With r2SCAN, we obtain for GaRh2O6 (P42/mnm, no. 136) a cell volume per atom of 10.2 Å³/atom. With r2SCAN+rVV10, we obtain for Ba4BiBr3 (Cmmm, no. 65) a mean Bader charge on barium atoms of 1.22 e, a mean Bader charge on bismuth atoms of -1.89 e and a mean Bader charge on bromine atoms of -1.00 e.